DFT results

the gas-phase reaction Rh(CH2CHCHCH2)Cp → Rh(CH2CHCHCH2) + Cp was studied in PBE0-D3(BJ) (remark: not checked against measurements), where its ΔrH(298 K) equals 427.1 kJ mol⁻¹ and its reaction entropy at 298 K and 1 bar equals 220 J/(mol K).
the gas-phase oxidative addition CoCp(CO) + SiH2Cl2 → Co(SiH2Cl)CpCl(CO) was studied in r2SCAN-D4//ωB97X-D3(BJ) (remark: the same calculation in ωB97M-V missed its lab check on transition metals' reaction enthalpies), where its ΔrH(298 K) equals -80.5 kJ mol⁻¹.
Within rev-vdW-DF2//PBE0-D3(BJ), the gas-phase reaction Al(iPr-amd)Cl2 → Al(CH3CH(CH3)NC(CH3)NCHCH3)Cl2 + CH3 (iPr-amd: N,N'-diisopropylacetamidinate) (remark: not checked against measurements) is found to have a ΔrH(298 K) of 305.2 kJ mol⁻¹.
Within optB88-vdW//PBE0-D3(BJ), the gas-phase reaction Al(C2H5)2(dmap) → Al(C2H5)(dmap) + C2H5 (dmap: 1-dimethylamino-2-propoxide) (remark: not checked against measurements) is found to have a ΔrH(298 K) of 314.9 kJ mol⁻¹.
the gas-phase reaction GaMe2(NHiPr) → GaHMe2 + HN=CMe2 was studied in r2SCAN-D4//PBE0-D3(BJ) (remark: not checked against measurements), where its ΔH_rxn at 298 K equals 129.1 kJ mol⁻¹.
Within optB88-vdW//PBE0-D3(BJ), the gas-phase reaction Si(CH3)3(OH) → Si(CH2)(CH3)2 + H2O (remark: not checked against measurements) is found to have a ΔrH(298 K) of 301.0 kJ mol⁻¹.
the gas-phase reaction VBr4 + NH3 → VBr3(NH2) + HBr was studied in ωB97M(2)//PBE0-D3(BJ) (remark: not checked against measurements), where its ΔH_rxn at 298 K equals 49.2 kJ mol⁻¹.
the gas-phase reaction Sn(OtBu)4 + NH3 → Sn(NH2)(OtBu)3 + tBuOH was studied in ωB97M(2)//PBE0-D3(BJ) (remark: not checked against measurements), where its ΔH_rxn at 298 K equals 36.3 kJ mol⁻¹.